Simulation summary

When a free-standing (110) film of 8 cation layers cut from polar orthorhombic (Pca21) ZrO2 (polar axis c, with 3 NH3 taken up on each face per 37 Å² cell) is calculated with r2SCAN+rVV10 (remark: not checked against measurements), the distance between cation planes 1 and 2, counting inward from the surface (average of top and bottom faces) is 1.503 Å, the distance between cation planes 2 and 3, counting inward from the surface (average of top and bottom faces) is 2.096 Å, the distance between cation planes 3 and 4, counting inward from the surface (average of top and bottom faces) is 1.575 Å and the distance between cation planes 4 and 5, counting inward from the surface (average of top and bottom faces) is 2.069 Å.

When a freestanding (101)-oriented HfO2 thin film 7 cation layers thick, cut from the ferroelectric orthorhombic Pca2_1 phase (polar axis c, bare) is calculated with r2SCAN+rVV10 (remark: not checked against measurements; it may have no barrier to the lower form; only metastable), the interlayer separation Δz between cation planes 1 and 2 (plane 1 at the positive polar surface) is 1.364 Å, the interlayer separation Δz between cation planes 2 and 3 (plane 1 at the positive polar surface) is 2.022 Å, the interlayer separation Δz between cation planes 3 and 4 (plane 1 at the positive polar surface) is 1.758 Å, the interlayer separation Δz between cation planes 4 and 5 (plane 1 at the positive polar surface) is 1.871 Å, the interlayer separation Δz between cation planes 5 and 6 (plane 1 at the positive polar surface) is 1.939 Å and the interlayer separation Δz between cation planes 6 and 7 (plane 1 at the positive polar surface) is 1.599 Å.

When a vacuum-separated Hf0.5Zr0.5O2 (110) slab containing 5 cation planes and constructed from the tetragonal structure (space group P42/nmc) (indexed on a 3.6 × 3.6 × 5.2 Å cell, Hf and Zr in alternate planes, bare) is calculated with r2SCAN+rVV10 (remark: not checked against measurements; the film left that phase as it relaxed, and what it became depends on the search), the d_1,2 (cation layers numbered from the higher-E_vac surface) is 2.670 Å, the d_2,3 (cation layers numbered from the higher-E_vac surface) is 2.649 Å, the d_3,4 (cation layers numbered from the higher-E_vac surface) is 2.665 Å and the d_4,5 (cation layers numbered from the higher-E_vac surface) is 2.653 Å.

We ran r2SCAN+rVV10 on an unsupported (101) slab of rutile TiO2 (space group P42/mnm) containing 6 cation layers (2×1 cell, with 2 × (O replaced by 2 F) on each face per 50 Å² cell) (remark: not checked against measurements) and found that its distance between cation planes 1 and 2, counting inward from the surface (average of top and bottom faces) is 2.457 Å, its distance between cation planes 2 and 3, counting inward from the surface (average of top and bottom faces) is 2.518 Å and its distance between cation planes 3 and 4, counting inward from the surface (average of top and bottom faces) is 2.452 Å.